DFT results

We ran DFT-r2SCAN on GdVO4 (space group I41/amd) (at 300 K) and found that its median free path of the heat carriers is 39 nm, its median group velocity vg of the heat carriers is 3.1 km s⁻¹ and its median τ of heat-carrying phonons is 11 ps.